First-principles data

When Fe2O(CO2)F4 (space group P21/c) (element: O) is calculated with HSE06, with a core hole, the spread of O 1s binding energies across sites (HSE06) is 4.40 eV.